Computed values

sinoite (Si₂N₂O), N_O-N_O, charge -1, spin 1/2, about Cs symmetry, nucleus: O with 2 Si at 1.62 Å, 5.19 Å from the atom with the most spin, mean of 2 alike by DFT-HSE06 (remark: this charge is never the stable one) => ¹⁷O Fermi contact term -2.44 MHz, ¹⁷O dipolar hyperfine coupling T (A∥ = a_iso + 2T) -0.40 MHz, ¹⁷O quadrupole coupling constant -5.32 MHz, EFG asymmetry (Vxx − Vyy)/Vzz 0.08, atomic spin population (Voronoi partitioning) 0.002 electrons, integrated p spin density inside the atomic PAW sphere 0.002 electrons
antiferrodistortive SrTiO₃, Au_Ti, charge 0, spin 1/2, about C1 symmetry, nucleus: O with 1 Ti at 1.95 Å, 1 Au at 1.99 Å and 3 Sr at 2.63 to 2.81 Å, 1.99 Å from the atom with the most spin by DD-PBE0 on HSE06 geometries (remark: this charge is never the stable one; some of the distortion may be the host's own) => ¹⁷O Fermi contact term -13.7 MHz, ¹⁷O dipolar hyperfine coupling T (A∥ = a_iso + 2T) -4.58 MHz, ¹⁷O quadrupole coupling constant -8.01 MHz, atomic spin population (Voronoi partitioning) 0.024 electrons